DFT results

- bare Co(0001) slab, MoCl5 adsorbed on a full inhibitor layer of aniline (bound by aniline → C6H6N* + ½ H2; 2.0 per nm²), simulation cell cross-section 1.47 nm²: rev-vdW-DF2//r2SCAN+rVV10 (remark: not checked against measurements; the inhibitors move aside, over an unknown barrier) adsorption energy for molecular (undissociated) adsorption, negative if favourable -2.99 eV
- amorphous Si3N4 surface with 4.3 NH2 nm⁻² and 4.3 NH nm⁻², tricarbonyl(1,3-cyclohexadiene)ruthenium adsorbed on a full inhibitor layer of acetic acid (bound by AcOH + NH2* → C2H3O2* + NH3; 4.3 per nm²), less one molecule per cell,, simulation cell cross-section 1.16 nm²: r2SCAN+rVV10 (remark: not checked against measurements; one patch of a glass that a learned potential made; the slab has a lower form) adsorption energy for molecular (undissociated) adsorption, negative if favourable -0.80 eV
- bare C54 TiSi2(001) surface, MoO2Cl2 adsorbed on a full inhibitor layer of acetylacetone (enol) (bound by Hacac → C5H7O2* + H*; 2.6 per nm²), simulation cell cross-section 1.57 nm²: optB88-vdW//r2SCAN+rVV10 (remark: not checked against measurements; the adsorbed precursor is ionized, so this holds only at about one per cell; the slab has a lower form) adsorption energy for molecular (undissociated) adsorption, negative if favourable -0.99 eV
- clean (100) surface of TiN, tricarbonyl(trimethylenemethane)ruthenium adsorbed on a full inhibitor layer of pivalic acid (bound by tBuCOOH → C5H9O2* + ½ H2; 3.9 per nm²), simulation cell cross-section 1.78 nm²: r2SCAN+rVV10 (remark: not checked against measurements; its electronic state is in doubt; the reference layer relaxed to a lower form) adsorption energy for molecular (undissociated) adsorption, negative if favourable -0.38 eV
- bare Ru(0001), tricarbonyl(1,3-cyclohexadiene)ruthenium adsorbed on a full inhibitor layer of pyridine (bound by pyridine → pyridine*; 2.5 per nm²), less one molecule per cell,, 1.57 nm² cell: r2SCAN+rVV10 (remark: not checked against measurements) adsorption energy for molecular (undissociated) adsorption, negative if favourable -4.01 eV
- Cu2O(100) with 5.6 bridging OH per nm² (a model of copper's native oxide), tricarbonyl(trimethylenemethane)ruthenium adsorbed, 1.43 nm² cell: rev-vdW-DF2//r2SCAN+rVV10 (remark: not checked against measurements) adsorption energy for molecular (undissociated) adsorption, negative if favourable -0.56 eV
- bare W(110) slab, tetrakis(dimethylamido)hafnium adsorbed on a full inhibitor layer of chlorotrimethylsilane (bound by SiMe3Cl → SiC3H9* + Cl*; 2.0 per nm²), less one molecule per cell,, simulation cell cross-section 1.48 nm²: optB88-vdW//r2SCAN+rVV10 (remark: not checked against measurements; the inhibitors move aside, over an unknown barrier) adsorption energy for molecular (undissociated) adsorption, negative if favourable -2.23 eV
- amorphous MoO3 with 4.1 OH/nm² (model of the native oxide on Mo), H2O adsorbed on a full inhibitor layer of acetylacetone (enol) (bound by Hacac + OH* → C5H7O2* + H2O; 4.1 per nm²), simulation cell cross-section 1.46 nm²: optB88-vdW//r2SCAN+rVV10 (remark: r2SCAN+rVV10 missed its lab check on layers' densities and losses; includes a rearrangement of the surface; one patch of a glass that a learned potential made; the inhibitor has turned some surface atoms into loose molecules, and may etch) adsorption energy for molecular (undissociated) adsorption, negative if favourable -0.92 eV
- amorphous SiO2 with 4.1×10¹⁴ OH/cm², methoxo(methyl)bis(methylcyclopentadienyl)hafnium adsorbed on a full inhibitor layer of trimethoxy(propyl)silane (bound by Si(nPr)(OMe)3 + H* → SiC5H13O2* + CH4O; 2.8 per nm²), simulation cell cross-section 1.45 nm²: ωB97M-V//r2SCAN+rVV10 (remark: not checked against measurements; one patch of a glass that a learned potential made; the slab has a lower form) adsorption energy for molecular (undissociated) adsorption, negative if favourable -0.82 eV
- Si(110), with one H on each top Si atom, SiH3Cl adsorbed, 1.25 nm² cell: ωB97M-V//r2SCAN+rVV10 (remark: not checked against measurements) adsorption energy for molecular (undissociated) adsorption, negative if favourable -0.27 eV
- bare Cu(111), tetrakis(dimethylamido)hafnium adsorbed on a full inhibitor layer of butylamine (bound by BuNH2 → C4H10N* + ½ H2; 6.1 per nm²), less one molecule per cell,, 1.48 nm² cell: r2SCAN+rVV10 (remark: not checked against measurements) adsorption energy for molecular (undissociated) adsorption, negative if favourable -0.64 eV
- amorphous HfO2 with 6.7×10¹⁴ OH/cm², HfCl4 adsorbed on a full inhibitor layer of 3-hexyne (bound by hexyne + H* → C6H11*; 2.5 per nm²), simulation cell cross-section 1.19 nm²: r2SCAN+rVV10 (remark: not checked against measurements; one patch of a glass that a learned potential made) adsorption energy for molecular (undissociated) adsorption, negative if favourable -1.57 eV